First-principles data

Within linear response in r2SCAN, the scandium hafnium nitride ScHf₆N₈ [#225] is found to have an electron-phonon coupling λ in r2SCAN of 0.41. Within linear response in r2SCAN, the yttrium palladium sulfide YPd₃S₄ [#223] is found to have an electron-phonon coupling λ in r2SCAN of 0.61. Within linear response in r2SCAN, NiPd₂Sn₄ intermetallic [#166] is found to have an electron-phonon coupling λ in r2SCAN of 0.33. Within linear response in r2SCAN, the zirconium gallium oxide Zr₃GaO [#63] is found to have an electron-phonon coupling λ in r2SCAN of 0.46. the yttrium tin nitride Y₃SnN₂ [#194] was studied in linear response in r2SCAN, where its electron-phonon coupling λ in r2SCAN equals 0.27. BaZnSn₃ intermetallic [#107] was studied in linear response in r2SCAN, where its electron-phonon coupling λ in r2SCAN equals 0.58. Within linear response in r2SCAN, ordered Ba₀.₅Ca₀.₅Cd₂ [#191] is found to have an electron-phonon coupling λ in r2SCAN of 0.63. Ti₄CO [#119] was studied in linear response in r2SCAN, where its electron-phonon coupling λ in r2SCAN equals 0.51. the titanium indium nitride Ti₂InN [#194] was studied in linear response in r2SCAN, where its electron-phonon coupling λ in r2SCAN equals 0.44. Within linear response in r2SCAN, Sm₃Ga₂Sn₃ intermetallic [#63] is found to have an electron-phonon coupling λ in r2SCAN of 0.30. TaPt₃ intermetallic [#59] was studied in linear response in r2SCAN, where its electron-phonon coupling λ in r2SCAN equals 0.44. Within linear response in r2SCAN, the scandium gallium sulfide ScGa₂S₄ [#166] is found to have an electron-phonon coupling λ in r2SCAN of 0.56. ThNiAl [P-62m] was studied in linear response in r2SCAN, where its electron-phonon coupling λ in r2SCAN equals 0.36. Within linear response in r2SCAN, Nd₂Zn₂In₃ intermetallic [#63] is found to have an electron-phonon coupling λ in r2SCAN of 0.34. Pa₅Hf intermetallic [#12] was studied in linear response in r2SCAN, where its electron-phonon coupling λ in r2SCAN equals 0.57. Y₃Pd₄ intermetallic [#148] was studied in linear response in r2SCAN, where its electron-phonon coupling λ in r2SCAN equals 0.23.